First-principles data

## (100) epsilon-AuSn2 surface, 10.4-Å-thick slab
DFT-PBE results
remark: doubtful: it includes the strain energy of another functional's geometry
surface energy: 0.49 J/m2

## calcium diantimonide, slab cut parallel to the (010) plane, with a thickness of about 9 Å
PBE+U results
remark: doubtful
density of states within about 0.2 eV of the Fermi level: 0.491 states/eV per atom

## (0001) β-silicon nitride surface (space group P63/m), 4.4-Å-thick slab
PBE+D3(BJ) results
surface energy: 3.28 J/m2
experiment: Si3N4 (phase not stated): mean surface energy = 1.8 J/m² (clean powder surface)

## TiMoN2 (titanium molybdenum nitride) (space group P-6), W(Mo) defect (site 1 of 3), 1/9 substitution
DFT-PBE results
lattice constant a: 5.088 Å
lattice constant c: 5.671 Å
mean distance from the doped site to its 6 nearest neighbours: 2.121 Å
change in volume per atom: 0.054 %

## Mo4FeCoB4 (space group P4/m), Ga substituting for B, 12.5% Ga
DFT-PBE results
lattice constant a: 5.792 Å
lattice constant c: 3.268 Å
mean distance from the doped site to its nearest neighbour: 2.130 Å
change in volume per atom: 5.192 %

## tantalum diboride, slab cut parallel to the (11-20) plane, ~9 Å thick, outermost Ta replaced by Mn
DFT-PBEsol results
density of states within about 0.2 eV of the Fermi level: 0.269 states/eV per atom
spin polarisation near the Fermi level: 3.58 %
largest spin moment on one atom: 2.515 μB

## intermetallic MgAg2La, slab cut parallel to the (110) plane, ≈10-Å-thick layer with the outermost La substituted by Y, indices in the ordered crystal's lattice basis
DFT-r2SCAN results
work function: 3.21 eV

## Hf2Ti3N5 (hafnium titanium nitride) (space group I4/mmm)
DFT-PBEsol results
density of states within about 0.4 eV of the Fermi level: 0.376 states/eV per atom

## (110) bcc chromium metal surface, 4.0-Å-thick slab
DFT-PBEsol results
remark: doubtful
mean distance to the nearest neighbour: 2.277 Å
distance between the film's outermost nuclei: 1.790 Å
shortest distance between two atoms: 2.277 Å

## chromium sesquisulfide (space group R-3), Cr(i)[0] defect, supercell size: 30 atoms
AM05 results
remark: doubtful: the moment doesn't fit the electron count, so bands are partly filled on this k-mesh
calculated gap between filled and empty levels: 0.000 eV

## Cs2LiSbI4Br2 (space group Pm)
DFT-PBEsol results
remark: doubtful: it includes the strain energy of another functional's geometry
energy of mixing from Cs2LiSbBr6 and Cs2LiSbI6 in the Amm2 structure: 4.292 meV/atom

## copper gallium selenide (space group P4/mmm)
DFT-PBE results
density of states within about 0.4 eV of the Fermi level: 0.396 states/eV per atom

## aluminum thiophosphate (space group P222), Br(S) defect (site 2 of 2), 1/16 substitution
PBE+D3 results
net spin moment of the cell: 1 μB
largest spin moment on one atom: 0.385 μB

## chalcopyrite copper gallium telluride, Se(Te) defect, 1/16 substitution
DFT-r2SCAN results
calculated widest gap near the Fermi level: 0.672 eV
calculated gap between filled and empty levels: 0.672 eV
experiment: undoped CuGaTe2 (chalcopyrite, I-42d): band gap = 1.24 eV

## TaPtSe4 (space group P-3m1), neutral Pt interstitial, 24-atom cell
rev-vdW-DF2 results
largest shift of a host atom: 0.375 Å

## BiInS3 (bismuth indium sulfide) (space group P21/m), (010) surface plane, 3.9-Å-thick slab
DFT-PBEsol results
electron affinity: 3.83 eV

## LaY2LuO6 (lanthanum yttrium lutetium oxide) (space group P3m1), Sn(Lu) defect, 1/4 substitution
vdW-DF results
remark: doubtful
net spin moment of the cell: 1 μB
largest spin moment on one atom: 0.341 μB

## InAlO3 (indium aluminum oxide) (space group Cc)
DFT-PBE results
remark: doubtful
hole mass (harmonic mean over directions): 8.438 m_e

## CdZnO2 (cadmium zinc oxide) (space group P4/mmm)
DFT-PBE results
volume: 12.1 Å³/atom

## (010) TiGeO4 surface (space group Cmmm), 6.4-Å-thick slab
DFT (LDA) results
remark: doubtful: it includes the strain energy of another functional's geometry
surface energy: 1.03 J/m2

## LiAlGe (lithium aluminum germanide) (space group F-43m), As(Ge) defect, 1/16 substitution
WC results
density of states within about 0.4 eV of the Fermi level: 0.095 states/eV per atom

## intermetallic Th2Al, slab cut parallel to the (101) plane, ~9 Å thick, outermost Al replaced by Au
DFT-PBEsol results
work function: 3.34 eV

## (010) intermetallic RhCuAl2 surface (space group C2/m), 8.6-Å-thick slab
PET-MAD-S 1.6 (machine-learned potential) results
surface energy: 1.80 J/m2

## ZnCo2S4 (zinc cobalt sulfide) (space group I41/amd), Li(Zn) defect, 1/4 substitution
DFT-PBEsol results
lattice constant a: 6.710 Å
lattice constant c: 9.492 Å
mean distance from the doped site to its 4 nearest neighbours: 2.335 Å
change in volume per atom: 0.114 %

## Hf6C5 (hafnium carbide) (space group C2/m), Cl(C) defect (site 3 of 3), dopant: Cl, 20%
DFT-PBEsol results
density of states within about 0.4 eV of the Fermi level: 0.301 states/eV per atom

## (010) ZnSnPAs surface (space group Cc), 12.3-Å-thick slab
HSE03 results
ionization energy: 5.30 eV

## (11-20) GaAlPSb surface (space group R3m), 6.2-Å-thick slab
DFT-PBE results
electron affinity: 4.84 eV

## NbMo2S3Se3 (space group P3m1), S(Mo)[0] defect (site 1 of 2), 36-atom simulation cell, with respect to the elemental phases
SCAN results
remark: doubtful: it includes the strain energy of another functional's geometry
defect formation energy: 6.10 eV

## (111) disodium oxide surface (space group Fm-3m), 12.8-Å-thick slab
DFT-PBEsol results
surface energy: 0.37 J/m2

## (001) rock-salt magnesium sulphide surface (space group Fm-3m), 12.9-Å-thick slab
DFT-PBEsol results
ionization energy: 5.50 eV

## NbMoWS6 (niobium molybdenum tungsten sulfide) (space group P1), freestanding sheet, layer number N = 1
DFT-PBEsol results
work function: 6.01 eV

## TiMo3S4Se4 (space group Pmm2)
r2SCAN+rVV10 results
lattice constant a: 3.263 Å
lattice constant b: 12.67 Å
lattice constant c: 5.686 Å